rhombohedral VSn<sub>3</sub>S<sub>8</sub> in R-3m, no. 166 by PBEsol+DMFT => largest paramagnetic-state d-shell local moment at long times 1.062 Bohr magnetons, largest equal-time local magnetic moment of any d shell 1.894 Bohr magnetons
tetragonal LaYAl<sub>2</sub> in P4/mmm, no. 123, indium at the aluminum position, site fraction 1/16 by EV93 => electronic DOS in a window of about ±0.4 eV centered on the Fermi energy 0.512 states/eV per atom
Nb3TeCl7 in P-3m1 by r2SCAN+D3(BJ) => average electron effective mass 4.62 mₑ
β-Si<sub>3</sub>N<sub>4</sub> in P6<sub>3</sub>/m, no. 176, niobium at the silicon position, with 8.33% niobium by r2SCANh => calculated largest gap near E<sub>F</sub> 2.187 eV, calculated energy gap between occupied and unoccupied states 1.392 eV, total spin magnetic moment of the cell 1 Bohr magnetons; vs expt.: undoped Si3N4 (amorphous): band gap 5.0 eV (stoichiometric)
tetragonal ZrTiCu in I4mm, no. 107, (100) slab, film thickness 9.2 Å by HSE06 hybrid DFT => calculated bandgap energy 0.00 eV
Sr2AgAuBi2 in P-4m2 by DFT (PBEsol) => bulk modulus K 48 GPa
rhombohedral MgHfO<sub>3</sub> in R-3, no. 148, (10-11) slab, film thickness 4.4 Å by DFT-LDA (remark: doubtful: it includes the strain energy of another functional's geometry) => surface energy σ 1.06 J m-2
tetragonal LaCu<sub>3</sub>Ga<sub>4</sub> in P4/mmm, no. 123, neutral antisite copper on the gallium sublattice, supercell of 32 atoms by r2SCAN meta-GGA => electronic DOS in a window of about ±0.4 eV centered on the Fermi energy 0.423 states/eV per atom
ordered ZrSe<sub>0.5</sub>Te<sub>1.5</sub>, niobium at the zirconium position (next to 6 Te) in a sheet, site fraction 1/12 by HSE06 hybrid DFT => calculated energy gap between occupied and unoccupied states 0.000 eV
V3Mo5 in Im-3m, neutral Mo vacancy (next to 8 Mo), 32-atom cell, Mo-rich by HSE06 hybrid DFT (remark: doubtful: it includes the strain energy of another functional's geometry) => defect formation enthalpy ΔH<sub>f</sub> 4.34 eV
orthorhombic MoP<sub>2</sub> in Cmc2<sub>1</sub>, no. 36, cerium at the molybdenum position, site fraction 1/12 by PET-OMat-S (machine-learned potential) => substitution energy E<sub>sub</sub> 1.22 eV
cubic Ni<sub>3</sub>W in Pm-3m, no. 221 by r2SCAN meta-GGA => electronic DOS in a window of about ±0.4 eV centered on the Fermi energy 1.134 states/eV per atom, spin polarization around the Fermi energy 51.43 %, largest on-site spin moment 0.643 Bohr magnetons, orbital contribution to the magnetic moment of the most magnetic element -0.134 Bohr magnetons
monoclinic Pb<sub>6</sub>Se<sub>5</sub> in C2/m, no. 12, (010) slab, film thickness 6.3 Å by HISS (remark: doubtful: this k-mesh is coarse for a metal) => conduction band minimum below the vacuum level 4.93 eV
orthorhombic NaLiH<sub>2</sub>Se<sub>2</sub> in Pnn2, no. 34 by DFT (PBEsol) => largest normal-mode wavenumber at the simulation cell's Brillouin-zone center 2298 cm-1
triclinic LiZnBO<sub>3</sub> in P-1, no. 2, gallium at the boron position (site 2 of 2), site fraction 1/8 by optB88-vdW (remark: doubtful: it includes the strain energy of another functional's geometry) => substitution energy E<sub>sub</sub> 3.16 eV
triclinic GeSiC in P1, no. 1 by DFT (PBEsol) => electronic DOS in a window of about ±0.4 eV centered on the Fermi energy 0.152 states/eV per atom